First-principles data

At the DFT-PBEsol level, the point defect Mo_V in titanium vanadium germanide (Ti₄VGe₃) [C2/c] (1 in 4) shows an energy of substitution of 0.12 eV.